Q: What does r²SCAN give for orthorhombic AlPtNb (Imma)?
A: The largest atom-resolved magnetic moment is 0.48 μ_B, the μ_0M_s is 0.00 T, the unsigned degree of spin polarisation at EF is 0.00 % and the energy by which FM order is favored over the best competing order is -11 meV per magnetic atom.

Task: estimate the r²SCAN result for monoclinic TcTa₃ThY₁₁O₂₈ (P2).
Answer: largest atom-resolved magnetic moment 1.75 μ_B, μ_0M_s 0.00 T and energy by which FM order is favored over the best competing order -3 meV per magnetic atom

Task: estimate the r²SCAN+U result for Sr3Fe2O6 (Cc).
Answer: largest atom-resolved magnetic moment 3.84 μ_B, μ_0M_s 0.00 T and energy by which FM order is favored over the best competing order -182 meV per magnetic atom

Q: What does r²SCAN give for cubic Mn₂LiSi (F4̄3m)?
A: The largest atom-resolved magnetic moment is 3.69 μ_B, the μ_0M_s is 0.23 T and the unsigned degree of spin polarisation at EF is 100 %.